Simulation summary

crystal & space group & case & theory & result \\
\hline
SnPt$_2$MoS$_8$ & P2/m, no. 10 & on the lattice of SnPt2MoSe8 & r2SCAN+rVV10 & mean distance to the closest neighbouring atom 2.451 Å; average nearest-neighbor distance at the 3-coordinate S site 2.490 Å \\
Pb$_5$Ge$_4$Si$_7$ & Pm, no. 6 & on the lattice of Sn5Ge4Si7 & r2SCAN meta-GGA & mean distance to the closest neighbouring atom 2.535 Å; average nearest-neighbor distance at the 4-coordinate Pb site 2.876 Å \\
Ti$_2$NbAl$_5$ & I4/mmm, no. 139 & +6.75% shear strain between [100] and [001] & r2SCAN meta-GGA & mean distance to the closest neighbouring atom 2.716 Å; shortest bond length from Al to its first coordination sphere 2.678 Å; longest Al bond length in the first coordination shell 2.984 Å \\
CdN$_6$ & P2$_1$/c, no. 14 & on the lattice of ZnN6 & rev-vdW-DF2 & mean distance to the closest neighbouring atom 1.327 Å; average nearest-neighbor distance at the 4-coordinate Cd site 2.321 Å \\
TiSn$_3$Se$_8$ & - & 2D form, on the lattice of ZrSn3Se8 & DFT (PBEsol) & mean distance to the closest neighbouring atom 2.651 Å; out-of-plane distance between the outermost atoms 3.174 Å; average nearest-neighbor distance at the 6-coordinate Ti site 2.587 Å \\
TlVF$_8$ & Amm2, no. 38 & +2% uniaxial strain along [001], other dimensions held & HSE06 hybrid DFT & mean distance to the closest neighbouring atom 1.903 Å; shortest bond length from V to its first coordination sphere 1.701 Å; longest V bond length in the first coordination shell 1.959 Å \\
Ge$_3$SbO$_4$F$_3$ & P1, no. 1 & on the lattice of Ge3PO4F3 & DFT (PBEsol) & mean distance to the closest neighbouring atom 1.890 Å; average nearest-neighbor distance at the 4-coordinate Sb site 1.906 Å \\
ordered Hg$_{0.8}$Zn$_{0.2}$Se$_{0.2}$Te$_{0.8}$ & R3m, no. 160 & +1% uniaxial strain along [0001], other dimensions held & r2SCAN meta-GGA & mean distance to the closest neighbouring atom 2.747 Å; shortest bond length from Hg to its first coordination sphere 2.680 Å; longest Hg bond length in the first coordination shell 2.856 Å \\
LaMnP$_2$ & R$\bar{3}$m, no. 166 & on the lattice of LaTiP2 & r2SCAN meta-GGA & mean distance to the closest neighbouring atom 2.660 Å; average nearest-neighbor distance at the 6-coordinate Mn site 2.562 Å \\
CuTi2Sb3 & P-4m2 & +5.4% shear strain between [100] and [001] & r2SCAN meta-GGA & mean distance to the closest neighbouring atom 2.768 Å; shortest bond length from Sb to its first coordination sphere 2.667 Å; longest Sb bond length in the first coordination shell 3.005 Å \\
Cu$_2$ZnO$_4$ & I4$_1$/a, no. 88 & +2.4% biaxial strain in the (001) plane, other dimensions held & r2SCAN meta-GGA & mean distance to the closest neighbouring atom 1.891 Å; shortest bond length from Cu to its first coordination sphere 1.843 Å; longest Cu bond length in the first coordination shell 1.852 Å \\
Ga$_3$AlNSb$_3$ & R3m, no. 160 & on the lattice of Ga3AlNAs3 & r2SCAN meta-GGA & mean distance to the closest neighbouring atom 2.262 Å; average nearest-neighbor distance at the 4-coordinate Sb site 2.439 Å \\